Calculated properties

Calculations on Hf1 Se4 Sr2 [Pbam, #55] with DFT-PBEsol yield a computed minimum vertical band gap of 0.868 eV.
Calculations on wurtzite MgTe (-2% uniaxial deformation along [11-20]) with BLYP yield an energy difference ΔE with respect to the unstrained lattice of 1.793 meV/atom and an axial stress under uniaxial loading (tensile positive) of -0.803 GPa.